Calculated properties

Formula & Case & Theory & Remark & Dissociation energy at 0 K [eV] \\
\hline
gas-phase dissociation HfCpCl2⁻ → HfCl2 + Cp⁻ & - & ωB97M-V//ωB97X-D3(BJ) & not checked against measurements; a ground state's spin is unsure & 3.48 \\
gas-phase dissociation AlMeCl2⁺ → AlMeCl⁺ + Cl & - & ωB97M-V//ωB97X-D3(BJ) & not checked against measurements & 1.76 \\
gas-phase dissociation Sn(SiH3)2⁺ (rearranged) → Sn(SiH3) + SiH3⁺ & - & ωB97M-V//ωB97X-D3(BJ) & not checked against measurements & 2.82 \\
gas-phase dissociation Sb(vinyl)2⁺ → Sb(vinyl)⁺ + C2H3 & - & ωB97M-V//ωB97X-D3(BJ) & not checked against measurements & 3.33 \\
gas-phase dissociation SnEtCl2⁻ → SnCl2 + C2H5⁻ & - & ωB97M-V//ωB97X-D3(BJ) & not checked against measurements & 4.18 \\
gas-phase dissociation Me2C=CH2⁺ → CH3CCH2 + CH3⁺ & parent molecule: isobutene & ωB97M-V//ωB97X-D3(BJ) & not checked against measurements & 5.05 \\
the gas-phase dissociation CH2ClI⁻ (in loosely held pieces) → CHClI + H⁻ & - & ωB97M-V//ωB97X-D3(BJ) & not checked against measurements & 4.49 \\
loss of neutral N₂ from gas-phase Ni(N₂)⁺ to give Ni⁺ & - & ωB97M-V//ωB97X-D3(BJ) & not checked against measurements; unsure, as CCSD(T) disagrees & 1.11 \\
rearranged OCH₃⁺ → CH₃⁺ + O (gas phase) & parent molecule: methoxy radical & ωB97M-V//ωB97X-D3(BJ) & not checked against measurements & 6.50 \\
gas-phase dissociation HfCpH3⁺ (rearranged) → HfH3 + Cp⁺ & - & ωB97M-V//ωB97X-D3(BJ) & not checked against measurements & 5.33 \\
formation of the TaO⁻ product ion from gas-phase TaO(OH)⁻ by OH loss & - & ωB97M-V//ωB97X-D3(BJ) & not checked against measurements & 5.40 \\
the gas-phase dissociation MoO2Cl2(SMe2)⁺ (rearranged) → MoO2Cl(SMe2) + Cl⁺ & - & ωB97M-V//ωB97X-D3(BJ) & not checked against measurements & 7.93 \\